Simulation summary

Compound, Symmetry, Case, Theory, Calculated gap between filled and empty levels [eV]
CdHg2SeTe2, P3m1, "neutral Hg self-interstitial (Hg_i), cell size N_atoms = 24", DFT-PBE, 0.000
In3P2As, Cm, "neutral antisite As on the P sublattice (As_P), cell size N_atoms = 30", DFT-PBE, 0.051